First-principles data

1. Ag3CuIn4Te8 [P-4, no. 81]: AM05 theoretical electronic gap between occupied and empty levels 0.078 eV
2. Al6NAsSb4 [C2, no. 5], Te_Sb center (site 1 of 4), Te doping level: 12.5%: LDA theoretical electronic gap between occupied and empty levels 0.000 eV
3. ThCdNAs [R-3m], neutral Cd-on-Th antisite, 32-atom cell: mTASK theoretical electronic gap between occupied and empty levels 0.000 eV
4. Sn3Ge3S2Te4 [Cm], Sb substituting for Te (next to 5 Ge and 1 Sn), 25% Sb: TASK theoretical electronic gap between occupied and empty levels 0.000 eV
5. LaCu4In [F-43m, no. 216], Y_La center, Y doping level: 12.5%: PBEsol theoretical electronic gap between occupied and empty levels 0.000 eV
6. Ba6Ni5O15 [R32, no. 155], Co_Ni center (site 3 of 3), 1-in-5 replacement: HSE06 theoretical electronic gap between occupied and empty levels 1.625 eV, net spin magnetic moment per cell 3 Bohr magnetons, largest single-site spin moment (m_max) 1.906 Bohr magnetons
7. hexagonal graphite (C), S_C center (site 1 of 2), 1-in-48 replacement: r²SCAN theoretical electronic gap between occupied and empty levels 0.000 eV
8. Cs5AuO2Se [P4/mmm, no. 123], Pt_Au center, 1-in-4 replacement: DSH theoretical electronic gap between occupied and empty levels 3.344 eV, net spin magnetic moment per cell 1 Bohr magnetons, largest single-site spin moment (m_max) 0.606 Bohr magnetons